Calculated properties

Within PBEsol ΔSCF on r²SCAN+rVV10 geometries, a C atom (in C9H24HfN3O3; bonded to 3 H and N; one of 3 alike) of the adsorbed product of the step O-Hf(NEtMe)3* + O3 → O-Hf(NEtMe)2(NMeCHMe-OOOH)* (earlier: Hf(NEtMe)4 binds at O-H and loses NEtMe as HNEtMe) on hydroxylated m-HfO₂(1̄11) with terminal and bridging OH coverages of 2.3 and 2.3 nm⁻² (coverage 0.76 per nm²) (remark: its lab check passed, but had no case like this; the product may have lower forms) is found to have an EB(C 1s) (adsorbate-free surface E_vac = 0, calibrated to one experimental line) of 290.76 eV.